First-principles data

We ran HSE06 on a Va_{Se}× center (site 1 of 6) in BaB₂SiSe₆ [P1] (30-atom supercell, elemental reference states) (remark: doubtful: it includes the strain energy of another functional's geometry) and found that its defect formation enthalpy ΔHf is 2.2 eV.

When a neutral Ca vacancy in CaFe2Al3 [Cmcm] (24-atom cell, from the pure elements) is calculated with SOGGA (remark: doubtful: it includes the strain energy of another functional's geometry), the defect formation enthalpy ΔHf is 2.6 eV.